First-principles data

At the DFT (PBEsol) level, the (110) surface of B2 TiRu in Pm-3m (8.6 Å film) shows a surface formation energy of 2.8 J/m^2.

According to DFT (PBEsol), a Ga_Si center in C2HfSi in P6_3mc (1 in every 8, with +0.8% equibiaxial strain parallel to (0001) in the ordered crystal's frame) has a substitution energy E_sub of 1.7 eV.

At the DFT (PBE) level, a (100)-oriented Al2CoNi surface in P2_1 (t_film = 9.2 Å) shows a work function Φ of 4.5 eV.

According to r2SCAN meta-GGA, a Se_As center in NaCl-type AlAs (1/27 substitution) has a unit-cell parameter a of 5.262 angstrom, an average of the 6 shortest interatomic distances from the doping site of 2.705 angstrom and a volume change per atom of 0.242 %.